{"compound": "tetragonal TlF", "space_group": "No. 129", "system": "ion: F, by: vacancy, directions: 3", "method": "a learned potential (on structures that it relaxed and DFT didn't)", "ML-potential V_F diffusion barrier E_mig for transport in all three directions [eV]": 0.59}
{"compound": "BaPbCo2Fe2F12", "space_group": "No. 9", "system": "ion: F, by: vacancy, directions: 3", "method": "a learned potential (on structures that it relaxed and DFT didn't)", "ML-potential V_F diffusion barrier E_mig for transport in all three directions [eV]": 0.38}